LDA predicts that monoclinic K2Na2H4SeS3 [Cm] (+2.25% shear strain between [100] and [010]) has a directionally averaged hole effective mass (harmonic mean) of 0.795 m0. r2SCAN gives monoclinic AuInS2 [C2/m] a DOS within ~0.2 eV of E_F of 0.260 states/eV per atom and a mean magnitude of the group velocity on the Fermi surface of 4.842 10⁵ m/s. PBE+D3(BJ) gives rhombohedral Mo2PSe2 [R-3m] a ρ_calc of 6.963 g cm⁻³, a ⟨d_NN⟩ of 2.484 Å, an a of 3.628 Å and an average Se-site bond length (3 nearest neighbors) of 2.653 Å. EAM (force field) gives cubic WAl2 [Fm-3m] a cell volume per atom of 22.0 Å3/atom. PBE gives orthorhombic FeNiF4 [Cmmm] a ΔH_f of -1.81 eV per atom. PET-MAD-S 1.6 (machine-learned potential) predicts that cubic ScYOsMg [F-43m] has a longitudinal wave speed c_L in a polycrystal of 4.280 km s⁻¹, a speed of sound (shear waves, polycrystal) of 2.114 km s⁻¹ and a Θ_D (elastic) of 258.7 K. PBEsol gives In2GaSb2As [Imm2] a ΔH_f of -0.10 eV per atom. MACE-MPA-0 (machine-learned potential) gives Pt5CoSi2Ge [Pm] (-1% biaxial strain in the (001) plane) a strain energy per atom of 2.135 meV/atom and a half-trace of the in-plane stress tensor (compression negative) of -2.383 GPa. r2SCAN predicts that AgPbSi [P63/mmc] has a ρ_calc of 8.729 g cm⁻³, a ⟨d_NN⟩ of 2.920 Å, an a of 5.081 Å, a lattice constant c of 5.839 Å and an average Ag-site bond length (14 nearest neighbors) of 3.226 Å. PBE0@PBE predicts that rhombohedral ordered Sn0.5Si0.5C [R3m] has a calculated direct band gap of 3.751 eV. r2SCAN gives NaNiW2O8 [P-3m1] a largest local magnetic moment (spin contribution) of 1.970 μ_B. PET-MAD-S 1.6 (machine-learned potential) predicts that monoclinic In4N3F3 [C2] (remark: without LO-TO splitting) has a highest Γ-point phonon frequency of 655 cm⁻¹. PBEsol gives Au4VO4 [I-42m] (+1% uniaxial strain along [001]) a DOS within ~0.2 eV of E_F of 0.360 states/eV per atom, a strain energy per atom of 0.205 meV/atom and a uniaxial stress (tension positive) of 0.532 GPa. MACE-MPA-0 (machine-learned potential) gives rhombohedral RuAl2B6 [R-3m] a ΔH_f of 0.02 eV per atom. SevenNet-l3i5 (machine-learned potential) gives a nanosheet of CuO a maximum zone-centre phonon frequency ω_max of the modelled cell of 602.0 cm⁻¹. PBEsol predicts that γ-TiCu [P4/nmm] has a DOS within ~0.2 eV of E_F of 0.599 states/eV per atom.